First-principles data

Within rev-vdW-DF2//r2SCAN+rVV10, the reaction SiH2Cl2(g) → SiHCl2* + H* (dissociative adsorption) at the two atoms of one dimer (bare Si and bare Si) on otherwise H-covered Si(001) with a (2×1) reconstruction (2.36 nm² cell) (remark: r2SCAN+rVV10 missed its lab check on barriers) is found to have an activation barrier relative to the adsorbed state of 0.17 eV, an apparent barrier referenced to separated reactants of -0.16 eV, a reverse reaction barrier of 2.11 eV and a ΔE‡_overall, largest rise from any state to a subsequent one of 0.17 eV.
Within HSE06-D3(BJ)//r2SCAN+rVV10 with a CCSD(T) cluster correction, the etch step (*O)3SiF + H2O(g) → (*O)2SiF(OH) + *OH (H2O breaking the Si-O back bond) on α-cristobalite SiO2(101) with 4.9 F per nm² (1.63 nm² cell) (remark: r2SCAN+rVV10 missed its lab check on barriers) is found to have an activation barrier relative to the adsorbed reactants of 1.47 eV, a ΔE‡ measured from the separated reactants of 1.21 eV, an activation energy of the reverse reaction of 0.74 eV and an effective activation energy Ea,eff (greatest rise from any state to any later state) of 1.47 eV.